{"formula": "AuMgPtSc", "sg": "F-43m, #216", "xc": "HSE06 hybrid DFT", "E_form [eV per atom]": -0.97}
{"formula": "Ba2CoSi", "sg": "R3m, #160", "xc": "r²SCAN+rVV10", "E_form [eV per atom]": -0.12}